DFT (PBEsol) predicts that the band of the scissor of CH2 bonded to C and Mo (one mode per cell) at the reacting site after the step O-MoCl4* + BEt3 → O-MoEtCl3* + BEt2Cl (earlier: MoCl5 binds at O-H and loses Cl as HCl) on α-cristobalite SiO2(101) with 4.9 single silanols per nm² (1.6 nm² cell) (remark: not checked against measurements; the product may have lower forms) has an IR band intensity per simulation cell (electric field along the surface normal) of 4.8 km/mol.